First-principles data

Within r2SCAN with HSE06 band edges, an aluminum-on-germanium antisite defect in AgAlGe2O6 (space group C2/c) (remark: further charges may be stable) is found to have a classical electron capture barrier ΔE_b (initial charge 0) of 0.20 eV.